ScHf₃Al₁₂ (P4mm, #99), gallium-for-aluminum substitution (Ga(Al)) (site 7 of 8), site fraction 1/24; GGA-PBE; average DOS within approximately ±0.4 eV of the Fermi level: 0.289 states/eV per atom
Hf₄C₃N (Pm3̄m, #221), yttrium-for-hafnium substitution (Y(Hf)) (next to 4 C and 2 N), 12.5% Y-doped; LAK; average DOS within approximately ±0.4 eV of the Fermi level: 0.128 states/eV per atom
Li3TlTe3 (Pm-3m), Mg substituting for Tl, 1 in 8; GGA-PBE (remark: doubtful); average DOS within approximately ±0.4 eV of the Fermi level: 0.419 states/eV per atom
EuCo₂Al₉ (P6/mmm, #191), neutral aluminum interstitial (Alᵢ), 24-atom supercell; GGA-PBE; average DOS within approximately ±0.4 eV of the Fermi level: 0.487 states/eV per atom; DOS spin polarization near E_F: 43.42 %; total spin moment per cell: 14.14 Bohr magnetons; maximum atom-resolved spin moment: 6.608 Bohr magnetons